Simulation summary

At the PBEsol level, the band of the C-C stretch of CH3 bonded to C (mixed with the N-C stretch of CH2 bonded to C and N; the 3rd highest in wavenumber of 3 such; one mode per cell) at the reacting site after the step Hf(NEtMe)4 → Hf(NEtMe)3* + NEtMe* on p(2×2) buckled-dimer reconstruction of clean Ge(100) (in-plane cell area of 1.3 nm²) (remark: not checked against measurements; another conformer than in r2SCAN+rVV10; the product may have lower forms) shows an infrared intensity I_⊥ (per cell, field perpendicular to the surface plane) of 14 km/mol.
According to DD-r2SCAN, a pair made of P replacing Si and a C vacancy defect (PSi–VC) in 4H-CSi (space group P6_3mc, hexagonal) (hk pair with h on the Si sublattice and k on the C sublattice, net magnetic moment 1 μB when the charge is 0 and 0 μB when it is -1) (remark: such values missed their lab check) has a vertical emission energy for radiative electron capture at charge state 0 of 0.32 eV, a vertical electron photoionization energy of the defect in charge state -1 of 1.48 eV, a photon energy of vertical emission on hole capture at charge -1, if radiative of 2.02 eV and a vertical photoionisation energy for hole release from charge state 0 of 3.18 eV.
At the HISS level, oxygen interstitial close to the amorphous Al2O3/amorphous InGa3Zn2O8 interface (d = 0.8 Å into a-InGa3Zn2O8 (interface 1), coordination 1 O + 1 Zn for charge +1 and 1 Al + 1 Ga + 1 Zn for charge -2) (remark: one site in one model; a metastable level in HSE06; includes a wider rearrangement of the stack; the defect moves or rebonds away from this site; not converged with the cell's size; its depth differs with its charge; the same calculation in HSE06 missed its lab check) shows a (-1/-2) charge transition level above the VBM of amorphous InGa3Zn2O8 of 2.08 eV.
At the TASK on r2SCAN geometries level, CdTe (F-43m) with I on 6.25% of the Te sites (9.0×10²⁰ cm⁻³) (periodic array of neutral dopants, at the undoped r2SCAN+rVV10 lattice, no spin-orbit coupling) (remark: not checked against measurements; the sampled k-points may miss some valleys) shows a Fermi energy E_F above the conduction-band minimum (CBM) of 1.024 eV.
At the HSE06 level, vanadium replacing Hf in zircon-type HfO4Si (total magnetic moment 2 μB for q = -1 and 3 μB for q = -2) (remark: such values missed their lab check) shows a Franck–Condon relaxation energy in charge state -1 after a vertical transition from charge state -2 of 1.17 eV, a Huang–Rhys factor in charge state -1, starting from the geometry of charge state -2 of 26, an effective phonon energy ħΩ in charge state -1, along the -1/-2 configuration coordinate of 39 meV, a Franck–Condon relaxation energy in charge state -2 after a vertical transition from charge state -1 of 1.33 eV, a Huang–Rhys factor in charge state -2, starting from the geometry of charge state -1 of 32 and an effective phonon energy ħΩ in charge state -2, along the -1/-2 configuration coordinate of 36 meV.
At the LAK on r2SCAN geometries level, an O atom (bonded to 4 In at 2.09 to 2.24 Å) in amorphous oxide with a metal composition of In:Ga:Zn = 10:1:1 (quenched sample no. 6, free of defects) (remark: such values missed their lab check; a learned potential made the glass) shows a ¹⁷O quadrupolar coupling constant C_Q of 3.10 MHz.
According to r2SCAN+rVV10, the reaction Si-O + NH3 → Si-NH2 + H-O of one molecule with one Si-O bond in B-doped silica glass with B/Si = 4/15 (simulated as Si30B8O72) (for one reaction site picked to give a low-energy transition state, where O joining 1 B and 1 Si at 126° is displaced from Si bonded to 4 O, breaking a 1.62 Å bond) (remark: this method missed its lab check on reaction energies; the glass is a bond-switching model; other bonds change too) has a Δ_rE relative to the infinitely separated molecule and glass, negative if exoergic of 0.27 eV.
According to r2SCAN+rVV10, one triplet O2 molecule in non-crystalline Sc2O3 (most favorable site in one cell, center to nearest glass atom 2.32 Å before insertion, shortest contact after insertion 2.38 Å for O–Sc, no thermal motion) (remark: a learned potential made the glass; the search can miss sites where the gas takes an electron or reacts; the gas is partly an ion, which semilocal DFT favours; some of the gas's spin passes to the glass) has a Bader charge q_mol of the molecule of -0.40 e, a molecular spin moment ratio μ_mol/μ_free of 0.79, a separation of the bonded atoms in the molecule of 1.265 angstrom, a maximum displacement d_max of any glass atom of 0.16 angstrom and a distortion energy of the glass matrix of 0.25 eV.